formula, symmetry, case, functional, isotropic HFCC for ¹³C [MHz], anisotropic ¹³C HFC A_aniso (A∥ = A_iso + 2A_aniso) [MHz], spin density integrated over the atom's Voronoi cell [electrons]
3C-SiC, #216, "pair made of a C-on-Si antisite and an O dopant on a C site, 3C polytype, charge +1, spin 1/2, about C3v symmetry, nucleus: C with 3 C at 1.56 Å, part of the defect and with the most spin", PBEsol on HSE06 geometries, 32.0, 24.2, 0.229